Compound; System; Theory; Remark; Point-charge polarization with formal ionic charges [μC/cm2]
rutile cell of 16 TiO2 formula units in which 1 La and 1 Ta occupy Ti sites; lowest arrangement found, stress-free, space group P1, the ideal rutile cell's axes a ≤ b; LDA; "not checked against measurements; the rutile cell is partly reconstructed; the rutile cell can't hold a distortion that may lower it; the cell is polar, so this may be a frozen ferroelectric's response; undoped rutile TiO2 comes out much too soft; includes local shifts around the defects"; 16.0
TiO2 (rutile phase, 8-f.u. supercell, 1 Ti replaced with Si); (110) film clamped to the lattice of RuO2, space group P1, the ideal rutile cell's axes a ≤ b; GGA-PBEsol; "not checked against measurements; for one orientation of the dopants; the cell is polar, so this may be a frozen ferroelectric's response; undoped rutile TiO2 comes out much too soft; includes local shifts around the defects"; 13.9
perovskite CaTiO3 supercell of 8 formula units with 1 Ti replaced by Y and another 1 by Ta; lowest arrangement found, stress-free, space group P1, pseudocubic axes a ≤ b ≤ c; LDA; "not checked against measurements; the cell is polar, so this may be a frozen ferroelectric's response; includes local shifts around the defects"; 4.8
perovskite superlattice with SrTiO3 and BaZrO3 layered parallel to the (110) plane; 1 and 1 cation planes in turn, stress-free, space group Fmm2, pseudocubic axes a ≤ b; r²SCAN+rVV10; "not checked against measurements; the cell is polar, so this may be a frozen ferroelectric's response; omits the quantum motion that keeps real SrTiO3 non-polar"; 20.6
TiO2 (rutile phase, 8-f.u. supercell, 5 Ti replaced with Sn); one quasi-random cell, stress-free, space group Imm2, the ideal rutile cell's axes a ≤ b; LDA; "not checked against measurements; the cell is polar, so this may be a frozen ferroelectric's response; undoped rutile TiO2 comes out much too soft; includes local shifts around the defects"; 4.4
perovskite SrTiO3 with 1 Hf for Ti in 4 formula units; (110) film at +2% biaxial strain, space group P1, pseudocubic axes a ≤ b; r²SCAN+rVV10; "not checked against measurements; for one orientation of the dopants; the cell is polar, so this may be a frozen ferroelectric's response; omits the quantum motion that keeps real SrTiO3 non-polar; includes local shifts around the defects"; 15.5
SrTiO3 in its perovskite form; (110) film clamped to the lattice of BaSnO3, space group Cc, pseudocubic axes a ≤ b; LDA; "not checked against measurements; the cell is polar, so this may be a frozen ferroelectric's response; omits the quantum motion that keeps real SrTiO3 non-polar"; 39.8
perovskite superlattice with SrTiO3 and CaHfO3 layered parallel to the (111) plane; 3 and 1 cation planes in turn, stress-free, space group R3, pseudocubic axes a ≤ b ≤ c; GGA-PBEsol; "not checked against measurements; the cell is polar, so this may be a frozen ferroelectric's response; omits the quantum motion that keeps real SrTiO3 non-polar"; 21.1